First-principles data

1. BaSrMgB2O6 (Cm): r2SCAN meta-GGA (remark: without LO-TO splitting) ω_max(Γ) 1247 cm⁻¹
2. Ti3S3Se2Te (R3): GGA-PBEsol electronic density of states near the Fermi level (within about 0.2 eV) 0.332 states/eV per atom
3. rhombohedral Rb2ZrCl6 (R-3), +1.2% biaxial strain parallel to (11-20): rVV10 (remark: without LO-TO splitting) ω_max(Γ) 320 cm⁻¹
4. trigonal HfPt2SSe5 (P3m1), at the lattice parameters of TiPt2SSe5: HSE06+D3(BJ) calculated minimum direct energy gap 1.411 eV
5. orthorhombic CrAg5 (Cmmm): PET-OMat-S (machine-learned potential) θD from the mean sound velocity 216.1 K
6. In7AlP8 (R3m): PET-MAD-S 1.6+D3(BJ) (machine-learned potential) Hill-averaged shear modulus GH 31.35 GPa, aggregate Young's modulus Y (VRH) 81.61 GPa, elastic stiffness constant C11 117.5 GPa, elastic stiffness constant C12 47.60 GPa, elastic stiffness constant C13 39.51 GPa, elastic stiffness constant C33 128.4 GPa
7. tetragonal InBN2 (P-4m2), +3% [001] uniaxial strain, lateral dimensions fixed: WC calculated minimum direct energy gap 0.520 eV
8. tetragonal LaSi2Al2 (I4/mmm): GGA-PBEsol electronic density of states near the Fermi level (within about 0.2 eV) 0.532 states/eV per atom, ħω_p (directional average) 5.661 eV, ωp (basal plane) 4.731 eV, bare c-axis plasma frequency ωp,c 7.168 eV, direction-averaged ρλ 10.52 10⁻¹⁶ Ω m², product of resistivity and electron mean free path in the ab plane 14.72 10⁻¹⁶ Ω m²
9. rhombohedral Pb2CdSnTe4 (R3m): HSE06 hybrid DFT calculated minimum direct energy gap 0.875 eV
10. cubic NaAgS (F-43m): PET-MAD-S 1.6+D3(BJ) (machine-learned potential) lowest zone-centre optic mode frequency (negative when imaginary) 110.5 cm⁻¹
11. tetragonal RuCuSn (P4/nmm): vdW-DF-cx (remark: doubtful: it includes the strain energy of another functional's geometry) heat of formation 0.15 eV per atom
12. cubic V6GeSn (Pm-3): PET-OMat-S (machine-learned potential) volume 14.4 Å³ per atom